Calculated properties

* ZrCrGe [P-62m]: PET-OMat-S (machine-learned potential) E_f -0.46 eV atom⁻¹
* Nb4Cr4Sn [Imm2]: DFT-LDA near-Fermi-level density of states (DOS, window half-width ≈ 0.4 eV) 0.923 states/eV per atom
* tetragonal ZrNbMo2Cr4C4 [I4mm]: DFT (PBEsol) bulk modulus 277 GPa
* tetragonal FeRhNi2 [I4/mmm]: r2SCAN meta-GGA near-Fermi-level density of states (DOS, window half-width ≈ 0.4 eV) 0.587 states/eV per atom, spin polarisation near the Fermi level -41.59 %, highest spin magnetic moment among all atomic sites 3.241 Bohr magnetons
* orthorhombic Zr2CoNi2PdGe3 [Amm2]: DFT (PBEsol) near-Fermi-level density of states (DOS, window half-width ≈ 0.4 eV) 0.671 states/eV per atom
* monoclinic Na3HClF [C2/m]: DFT (PBEsol) ΘD (elastic) 350.7 K
* hexagonal NiSe(0001) surface [P63/m], 5.6 Å film: r2SCAN meta-GGA electron work function 5.13 eV
* monoclinic ordered Mg0.5Hg0.5Se [Cm]: MS1 cell volume per atom 27.9 A^3/atom
* monoclinic ordered Pb2Sn0.5Ge0.5Br6 [C2/m]: r2SCAN+rVV10+SOC (remark: doubtful: it includes the strain energy of another functional's geometry) E_f -1.04 eV atom⁻¹
* tetragonal V2Sn(101) surface [I4/mmm], 15.2 Å film: MS0 calculated energy band gap 0.00 eV
* tetragonal Mn2FeInN [P4/mmm], V(Fe)×, 30-atom cell: DFT (PBEsol) (remark: doubtful: it relaxed to a cell whose proportions differ from the given one's by over 8%) near-Fermi-level density of states (DOS, window half-width ≈ 0.4 eV) 0.885 states/eV per atom, spin polarisation near the Fermi level -10.45 %, net spin magnetic moment per cell 17.26 Bohr magnetons, highest spin magnetic moment among all atomic sites 1.628 Bohr magnetons
* triclinic Y3PO3 [P-1], F(O) (site 3 of 3), 1 in 12: r2SCAN meta-GGA lattice parameter along the a axis 3.697 angstrom, b 6.695 angstrom, c-axis length 10.37 angstrom, average distance from the dopant site to its 4 nearest neighbors 2.413 angstrom, volume change per atom 0.694 %